| Crystal | Space group | Case | Theory | Remark | Result |
|---|---|---|---|---|---|
| Co2P2O7 (cobalt(II) pyrophosphate) | P21/c | (0 1 0) slab, 14.5 Å slab | r²SCAN+rVV10 | not the ground state | maximum atom-resolved spin moment 2.671 Bohr magnetons |
| CdSnZnO3 | P21/m | - | HSE06+D3(BJ) | - | calculated largest spacing between adjacent energy levels near the Fermi level 1.679 eV; calculated gap between the highest occupied and lowest unoccupied levels 1.679 eV |
| TiNb2Ga4(1 0 1) | I4/mmm | 4.2 Å slab | HSE06 | - | average DOS within approximately ±0.2 eV of the Fermi level 0.565 states/eV per atom |
| Ta12V | R-3m | neutral vanadium vacancy, calculated in a cell of 52 atoms | PBEsol | - | average DOS within approximately ±0.4 eV of the Fermi level 0.923 states/eV per atom |